{"compound": "bare (111) face of copper", "system": "reaction Mo(NMe2)4 → Mo(NMe2)3* + NMe2* (Mo(NMe2)4 = tetrakis(dimethylamido)molybdenum), 0.88 nm² surface unit cell", "method": "r2SCAN+rVV10", "remark": "not checked against measurements", "reaction energy to the adsorbed products relative to the separated reactants (annealed surface) [eV]": -1.93}
{"compound": "interstitial H at the interface between SiO2 and Si0.75Ge0.25(110) strained to the Si lattice", "system": "0.6 Å into the Si0.75Ge0.25 from interface 2, 2 Si neighbours at charge +1, 1 Si at charge -1", "method": "DFT-r2SCAN", "remark": "one site in one model; the same calculation in HSE06 missed its lab check", "effective correlation energy U for defect charge q = 0 [eV]": -0.26}
{"compound": "a-Si3N4 with 4.3 NH2/nm² and 4.3 NH/nm²", "system": "reaction N-H* + MoO2Cl2 → N-MoO2Cl* + HCl at a full inhibitor layer of benzotriazole (bound by benzotriazole + NH2* → C6H4N3* + NH3; 3.4 per nm²), 1.16 nm² surface unit cell", "method": "optB88-vdW//r2SCAN+rVV10", "remark": "not checked against measurements; its edge-sharing tetrahedra may be unusually reactive; one patch of a glass that a learned potential made; other bonds change too; the slab has a lower form", "reaction energy from the separated reactants to the separated products [eV]": 0.35}
{"compound": "gaseous [AlMe2Cl]2", "system": "name: chlorodimethylaluminium dimer", "method": "binary-encounter-Bethe (BEB) theory on Hartree-Fock orbitals with an ωB97M-V threshold", "remark": "not checked against measurements", "total electron impact ionisation cross-section at 70 eV [Å²]": 22.9, "total electron impact ionisation cross-section at 100 eV [Å²]": 22.0, "total electron impact ionisation cross-section at 200 eV [Å²]": 17.0, "total electron impact ionisation cross-section at 500 eV [Å²]": 9.75, "total electron impact ionisation cross-section at 1000 eV [Å²]": 5.85}
{"compound": "the aqueous cleavage of the Si-O bond of Si(OSiH3)2F-OSiH3 (a cluster model of SiO2) by H3PO4 with H3O⁺", "system": "3 further explicit waters, etchant at 1 mol/L, its parts already together, associative path", "method": "r2SCAN-D4/SMD//B3LYP-D4", "remark": "this method missed its lab check; the change with temperature is unreliable", "log10 of the Eyring rate constant per bond (s⁻¹) at 80 °C and 1 M preassociated etchant": 2.2, "log10 of the Eyring rate constant per bond (s⁻¹) at 160 °C and 1 M preassociated etchant": 2.2}
{"compound": "Hf0.5Zr0.5O2:Sc (Pca2₁, 6.25% cation-site substitution, 1.56% of O sites vacant for charge balance)", "system": "(111) film, +2% biaxial strain, one Hf15Zr15Sc2O63 SQS", "method": "r2SCAN+rVV10", "cell volume normalized per cation site [Å3]": 34.25, "average anion off-centring along the polar direction, relative to the fluorite sites [angstrom]": 0.250, "in-plane film stress, averaged over the two in-plane directions (tensile > 0) [GPa]": 6.3}
{"compound": "a free-standing (100) film of 8 cation layers cut from tetragonal (P42/nmc) HfO2", "system": "indexed on a 3.6 × 3.6 × 5.2 Å cell, at +3% biaxial strain, bare", "method": "r2SCAN on r2SCAN+rVV10 geometries", "remark": "not checked against measurements", "E_bulk(parent crystal, same strain) − E_bulk(monoclinic P21/c, unstrained) [meV per cation]": 186.1}
{"compound": "triclinic HfZrO4", "space_group": "P-1, #2", "system": "Ti interstitial, atomically ordered alloy", "method": "r2SCAN with HSE06 band edges", "remark": "a lower state may be missing; an unsure finite-size correction; such peaks were too low in GaN", "emission peak energy for radiative electron capture in charge state +4 [eV]": 1.80}
{"compound": "orthorhombic YRuSi", "space_group": "Pnma, #62", "system": "r²SCAN geometry, b < a < c setting", "method": "LAK + Boltzmann transport with a constant relaxation time", "remark": "the same calculation in r2SCAN missed its lab check on Hall coefficients for a constant mean free path; so anisotropic that a polycrystal's value can lie far from the mean", "ordinary R_H at 295 K (H ∥ a, low-field limit, negative if electron-like) [×10⁻¹⁰ m³/C]": 0.717, "ordinary low-field Hall coefficient R_H for B ∥ b at 295 K (negative for electrons) [×10⁻¹⁰ m³/C]": 8.88, "initial slope dρ_H/dB of the ordinary Hall resistivity at 295 K for B ∥ c (negative if electron-like) [×10⁻¹⁰ m³/C]": 3.59, "orientationally averaged weak-field ordinary Hall coefficient at 295 K [×10⁻¹⁰ m³/C]": 4.39}
{"compound": "tetragonal Pt5AgSi", "space_group": "P4/mmm, #123", "system": "r2SCAN-optimized geometry", "method": "LAK", "ρ₀λ product along a (constant mean free path approximation) [×10⁻¹⁶ Ω m²]": 8.80, "(ρ₀λ)_c, constant mean free path [×10⁻¹⁶ Ω m²]": 7.95, "resistivity-mean free path product ρλ in the constant-λ approximation (from the orientationally averaged conductivity) [×10⁻¹⁶ Ω m²]": 8.50}
{"compound": "rutile TiO2", "space_group": "P42/mnm", "system": "Ta on Ti's site, with the pure elements as reservoirs", "method": "r2SCAN with HSE06 band edges", "remark": "not checked against measurements", "E_form (E_F at midgap) [eV]": -0.57, "equilibrium charge state for a mid-gap Fermi level [e]": 1}
{"compound": "α-cristobalite SiO2(101) with 4.9 single silanols per nm²", "system": "etch step (*O)Si(CH3)3 + H2O(g) → *OH + Si(CH3)3(OH)(g) (H2O breaking the last Si-O back bond), 1.63 nm² cell", "method": "r2SCAN+rVV10", "remark": "charges from the smooth valence density", "net Bader charge on the Si atom involved in the reaction at the transition state [e]": 2.88, "net Bader charge on the H atom involved in the reaction at the transition state [e]": 0.70}